According to rev-vdW-DF2, C2H4 adsorbed on the Al/Ru-terminated RuAl(110) surface has a change in zero-point energy upon adsorption of 0.02 eV, a net adsorbate charge (Bader partitioning of the electron density) of -0.41 e, a ΔΦ (after minus before adsorption) at one adsorbate per 1.01 nm² of -0.33 eV and a highest unscaled harmonic adsorbate frequency ω_max of 3092 cm⁻¹.